Simulation summary

cubic SrF₂ was studied in DFT-r2SCAN, where its magnetic moment per atom equals 0.00 μB/atom. ZrNb₂C₃ in No. 164 was studied in DFT-r2SCAN, where its magnetic moment per atom equals 0.00 μB/atom.